{"compound": "Ca2La3Ni2", "space_group": "C2/m", "method": "DFT-r2SCAN", "Bader partial charge averaged over Ca sites [e]": 1.13, "Bader partial charge averaged over La sites [e]": 0.48, "Bader partial charge averaged over Ni sites [e]": -1.85}
{"compound": "C10H18N2O3", "space_group": "P21", "method": "r2SCAN+rVV10", "Bader partial charge averaged over C sites [e]": 0.40, "Bader partial charge averaged over H sites [e]": 0.06, "Bader partial charge averaged over O sites [e]": -1.15, "Bader partial charge averaged over N sites [e]": -0.83}
{"compound": "RhIrTaO₆", "space_group": "P4₂nm, #102", "method": "DFT-r2SCAN", "Bader partial charge averaged over Rh sites [e]": 1.50, "Bader partial charge averaged over Ir sites [e]": 1.83, "Bader partial charge averaged over Ta sites [e]": 3.01, "Bader partial charge averaged over O sites [e]": -1.06}
{"compound": "SrRhAs₂", "space_group": "Cmcm, #63", "method": "DFT-r2SCAN", "Bader partial charge averaged over Sr sites [e]": 1.43, "Bader partial charge averaged over Rh sites [e]": -0.43, "Bader partial charge averaged over As sites [e]": -0.50}
{"compound": "Ba4Mg", "space_group": "Cmme", "method": "DFT-r2SCAN", "Bader partial charge averaged over Ba sites [e]": 0.37, "Bader partial charge averaged over Mg sites [e]": -1.49}
{"compound": "Zr₄Ti₂Zn₃C₃", "space_group": "C2/c, #15", "method": "DFT-r2SCAN", "Bader partial charge averaged over Zr sites [e]": 1.63, "Bader partial charge averaged over Ti sites [e]": 1.50, "Bader partial charge averaged over Zn sites [e]": -1.02, "Bader partial charge averaged over C sites [e]": -2.14}
{"compound": "AgAl₅Te₈", "space_group": "C2, #5", "method": "r2SCAN+rVV10", "Bader partial charge averaged over Ag sites [e]": 0.11, "Bader partial charge averaged over Al sites [e]": 1.97, "Bader partial charge averaged over Te sites [e]": -1.24}
{"compound": "Sr₂RhIr", "space_group": "Amm2, #38", "method": "DFT-r2SCAN", "Bader partial charge averaged over Sr sites [e]": 1.30, "Bader partial charge averaged over Rh sites [e]": -1.17, "Bader partial charge averaged over Ir sites [e]": -1.44}